First-principles data

Q: What does HSE06 give for Zr3Si5C8 (space group P3m1)?
A: The computed E_gap is 0.8 eV.